## VCrRuGe in F-43m, #216, ruthenium-99 Mössbauer spectra
r2SCAN meta-GGA results
Ru IS vs. Ru metal: -0.31 mm/s
quadrupolar coupling constant at the Ru nucleus: 0.00 mm/s

## HoRu4B4 in I41/acd, 99Ru Mössbauer spectrum
r2SCAN meta-GGA results
Ru IS vs. Ru metal: -0.21 mm/s
quadrupolar coupling constant at the Ru nucleus: -0.44 mm/s
electric field gradient (EFG) Vzz at ruthenium nuclei: -5.68 ×10²¹ V/m²
EFG asymmetry parameter η at the Ru site: 0.87

## HfZr2NiRu2Al3 in Amm2, #38, ruthenium-99 Mössbauer spectra
r2SCAN meta-GGA results
Ru IS vs. Ru metal: 0.10 mm/s
quadrupolar coupling constant at the Ru nucleus: 0.77 mm/s
electric field gradient (EFG) Vzz at ruthenium nuclei: 10.0 ×10²¹ V/m²
EFG asymmetry parameter η at the Ru site: 0.10

## C26H38Cl2N2O4Ru2 in P-1, #2, ruthenium-99 Mössbauer spectra
r²SCAN+rVV10 results
Ru IS vs. Ru metal: -0.57 mm/s
quadrupolar coupling constant at the Ru nucleus: 0.56 mm/s
electric field gradient (EFG) Vzz at ruthenium nuclei: 7.23 ×10²¹ V/m²
EFG asymmetry parameter η at the Ru site: 0.71

## V12RuGe3 in Pmmm, #47, ruthenium-99 Mössbauer spectra
r2SCAN meta-GGA results
Ru IS vs. Ru metal: 0.42 mm/s
quadrupolar coupling constant at the Ru nucleus: 0.16 mm/s
electric field gradient (EFG) Vzz at ruthenium nuclei: 2.03 ×10²¹ V/m²
EFG asymmetry parameter η at the Ru site: 0.78

## Nb3Mn8Ru in P3m1, #156, ruthenium-99 Mössbauer spectra
r2SCAN meta-GGA results
Ru IS vs. Ru metal: -0.22 mm/s
quadrupolar coupling constant at the Ru nucleus: 0.19 mm/s
electric field gradient (EFG) Vzz at ruthenium nuclei: 2.45 ×10²¹ V/m²
EFG asymmetry parameter η at the Ru site: 0.21

## Sr8RuIr3O16 in I-4, #82, ruthenium-99 Mössbauer spectra
r2SCAN meta-GGA results
Ru IS vs. Ru metal: -0.17 mm/s
quadrupolar coupling constant at the Ru nucleus: -0.07 mm/s
electric field gradient (EFG) Vzz at ruthenium nuclei: -0.88 ×10²¹ V/m²
EFG asymmetry parameter η at the Ru site: 0.17

## Ru2InSi in P4/mmm, #123, ruthenium-99 Mössbauer spectra
r2SCAN meta-GGA results
Ru IS vs. Ru metal: -0.56 mm/s
quadrupolar coupling constant at the Ru nucleus: 0.20 mm/s
electric field gradient (EFG) Vzz at ruthenium nuclei: 2.64 ×10²¹ V/m²
EFG asymmetry parameter η at the Ru site: 0.00

## V2RuN in R3m, #160, ruthenium-99 Mössbauer spectra
r2SCAN meta-GGA results
Ru IS vs. Ru metal: 0.01 mm/s
quadrupolar coupling constant at the Ru nucleus: -0.42 mm/s
electric field gradient (EFG) Vzz at ruthenium nuclei: -5.40 ×10²¹ V/m²
EFG asymmetry parameter η at the Ru site: 0.00

## EuRuB4 in Pbam, #55, ruthenium-99 Mössbauer spectra
r2SCAN meta-GGA results
Ru IS vs. Ru metal: -0.20 mm/s
quadrupolar coupling constant at the Ru nucleus: 0.29 mm/s
electric field gradient (EFG) Vzz at ruthenium nuclei: 3.70 ×10²¹ V/m²
EFG asymmetry parameter η at the Ru site: 0.23

## ScHfFeRu in F-43m, 99Ru Mössbauer spectrum
r2SCAN meta-GGA results
Ru IS vs. Ru metal: 0.07 mm/s
quadrupolar coupling constant at the Ru nucleus: -0.02 mm/s
electric field gradient (EFG) Vzz at ruthenium nuclei: -0.27 ×10²¹ V/m²
EFG asymmetry parameter η at the Ru site: 0.00

## YRuAl5 in P4/mmm, #123, ruthenium-99 Mössbauer spectra
r2SCAN meta-GGA results
Ru IS vs. Ru metal: -0.17 mm/s
quadrupolar coupling constant at the Ru nucleus: -0.04 mm/s
electric field gradient (EFG) Vzz at ruthenium nuclei: -0.50 ×10²¹ V/m²
EFG asymmetry parameter η at the Ru site: 0.00

## Ru2HfSi in Cmcm, 99Ru Mössbauer spectrum
r2SCAN meta-GGA results
Ru IS vs. Ru metal: -0.27 mm/s
quadrupolar coupling constant at the Ru nucleus: -0.68 mm/s
electric field gradient (EFG) Vzz at ruthenium nuclei: -8.73 ×10²¹ V/m²
EFG asymmetry parameter η at the Ru site: 0.67

## Y2FeRuO7 in Imma, #74, ruthenium-99 Mössbauer spectra
r2SCAN meta-GGA results
Ru IS vs. Ru metal: 0.03 mm/s
quadrupolar coupling constant at the Ru nucleus: 0.60 mm/s
electric field gradient (EFG) Vzz at ruthenium nuclei: 7.71 ×10²¹ V/m²
EFG asymmetry parameter η at the Ru site: 0.63

## Rb3RuO5 in P3_121, #152, ruthenium-99 Mössbauer spectra
r2SCAN meta-GGA results
Ru IS vs. Ru metal: 0.67 mm/s
quadrupolar coupling constant at the Ru nucleus: -1.87 mm/s
electric field gradient (EFG) Vzz at ruthenium nuclei: -24.2 ×10²¹ V/m²
EFG asymmetry parameter η at the Ru site: 0.84

## SrRu2Ga3 in Cmcm, #63, ruthenium-99 Mössbauer spectra
r2SCAN meta-GGA results
Ru IS vs. Ru metal: -0.43 mm/s
quadrupolar coupling constant at the Ru nucleus: -0.79 mm/s
electric field gradient (EFG) Vzz at ruthenium nuclei: -10.2 ×10²¹ V/m²
EFG asymmetry parameter η at the Ru site: 0.13